Calculated properties

We ran Tersoff (force field) on 51R-carborundum (+1% equibiaxial strain in (0001)) and found that its elastic strain energy is 3.752 meV atom⁻¹ and its average in-plane stress (tensile positive) is 5.846 GPa.
We ran SevenNet-l3i5 (machine-learned potential) on GeO₈Si₃ (P2/m) (+2% equibiaxial strain in (001)) and found that its elastic strain energy is 10.44 meV atom⁻¹ and its average in-plane stress (tensile positive) is 9.934 GPa.
When Al₂N₅Sc₃ (Immm) (shear strain of +4.5% between the [100] and [001] directions) is calculated with PET-OMat-S (machine-learned potential), the elastic strain energy is 6.385 meV atom⁻¹ and the shear stress is 4.441 GPa.
We ran SevenNet-l3i5 (machine-learned potential) on Pb3ZrTi2O9 (P4mm) (+3% uniaxial strain along [110]) and found that its elastic strain energy is 3.845 meV atom⁻¹ and its σ (uniaxial, tension positive) is 2.841 GPa.
When CoPdPtZn (Pmm2) (-1% equibiaxial strain in (100)) is calculated with DFT-PBEsol (remark: doubtful: it includes the strain energy of another functional's geometry), the elastic strain energy is -5.919 meV atom⁻¹.
We ran PET-OMat-S (machine-learned potential) on a sheet of AlB3N2P2 (+1.5% biaxial strain in its plane) and found that its elastic strain energy is 5.979 meV atom⁻¹ and its average in-plane stress σ_2D (+ tensile, − compressive) is 3.043 N/m.
We ran rev-vdW-DF2 on OSeW (P-6m2) (-4.5% uniaxial deformation along [0001], cell otherwise fixed) and found that its elastic strain energy is 6.844 meV atom⁻¹ and its σ (uniaxial, tension positive) is -3.237 GPa.
When Au₅Cu₃Sn₈ (P2/m) (+2% uniaxial deformation along [001], cell otherwise fixed) is calculated with PET-MAD-S 1.6 (machine-learned potential), the elastic strain energy is 3.817 meV atom⁻¹ and the σ (uniaxial, tension positive) is 2.729 GPa.
When AlGa₂P₃ (P3m1) (ε_[1-100] = +2.4%, uniaxial) is calculated with DFT-PBEsol, the elastic strain energy is 4.760 meV atom⁻¹ and the σ (uniaxial, tension positive) is 3.150 GPa.
We ran PBE+D3(BJ) on 6H-cadmium diiodide (P-3m1) (-1.5% equibiaxial strain in (0001)) and found that its elastic strain energy is 2.659 meV atom⁻¹ and its average in-plane stress (tensile positive) is -0.806 GPa.
We ran DFT-PBE on InN₅Sc₄ (R-3m) (-1.6% equibiaxial strain in (0001)) and found that its elastic strain energy is 9.015 meV atom⁻¹ and its average in-plane stress (tensile positive) is -7.613 GPa.
When Mg₃O₇Zn₄ (Imm2) (shear strain of +2.25% between the [010] and [100] directions) is calculated with MACE-MPA-0+D3(BJ) (machine-learned potential), the elastic strain energy is 0.396 meV atom⁻¹ and the shear stress is 0.470 GPa.
When Ge₂HfO₈Sn (Cmm2) (+1.5% equibiaxial strain in (001)) is calculated with MACE-MPA-0+D3(BJ) (machine-learned potential), the elastic strain energy is 4.692 meV atom⁻¹ and the average in-plane stress (tensile positive) is 4.447 GPa.
When MgCdZn2O4 (Pmm2) (-3% biaxial strain in the (100) plane, other dimensions held) is calculated with MACE-MPA-0 (machine-learned potential), the elastic strain energy is 20.16 meV atom⁻¹ and the average in-plane stress (tensile positive) is -8.616 GPa.
When ReS₈TiW₂ (P3m1) (ε_[11-20] = -2%, uniaxial) is calculated with PBE+D3(BJ), the elastic strain energy is 4.033 meV atom⁻¹ and the σ (uniaxial, tension positive) is -3.500 GPa.
When wurtzite aluminum monophosphide (P6₃mc) (ε_[1-100] = +3%, uniaxial) is calculated with DFT-PBE, the elastic strain energy is 7.187 meV atom⁻¹ and the σ (uniaxial, tension positive) is 3.702 GPa.
When BaMn2Sb2 (I4/mmm) (-1.2% uniaxial strain along [110]) is calculated with MACE-MPA-0 (machine-learned potential) (remark: not the ground state), the elastic strain energy is 0.501 meV atom⁻¹ and the σ (uniaxial, tension positive) is -0.513 GPa.
We ran DFT-PBEsol on AsIn₈P₇ (R3) (ε_[0001] = -2.4%, uniaxial) and found that its elastic strain energy is 4.011 meV atom⁻¹ and its σ (uniaxial, tension positive) is -2.159 GPa.
When B20 cobalt monosilicide (P2₁3) (-1% equibiaxial strain in (001)) is calculated with PET-OMat-S (machine-learned potential), the elastic strain energy is 2.728 meV atom⁻¹ and the average in-plane stress (tensile positive) is -4.088 GPa.
When marcasite-type ruthenium ditelluride (Pnnm) (+3.6% uniaxial deformation along [100], cell otherwise fixed) is calculated with PET-MAD-S 1.6 (machine-learned potential), the elastic strain energy is 13.23 meV atom⁻¹ and the σ (uniaxial, tension positive) is 4.918 GPa.
When SnGe7Si4 (Cm) (-2.25% biaxial strain in the (010) plane) is calculated with PET-OMat-S (machine-learned potential), the elastic strain energy is 11.19 meV atom⁻¹ and the average in-plane stress (tensile positive) is -3.424 GPa.
When Ca₂HgSb (Fm-3m) (+3% (111) biaxial strain, out-of-plane dimension fixed) is calculated with DFT-PBEsol (remark: doubtful), the elastic strain energy is 12.59 meV atom⁻¹.
We ran PET-OMat-S (machine-learned potential) on a sheet of GeSb₂SeTe₃ (under an in-plane biaxial strain of -1.2%) and found that its elastic strain energy is 1.494 meV atom⁻¹ and its average in-plane stress σ_2D (+ tensile, − compressive) is -0.916 N/m.
We ran rigid-ion Morse (force field) on MgO₄Zn₃ (Amm2) (ε_[010] = -1%, uniaxial) and found that its elastic strain energy is 0.396 meV atom⁻¹ and its σ (uniaxial, tension positive) is -1.018 GPa.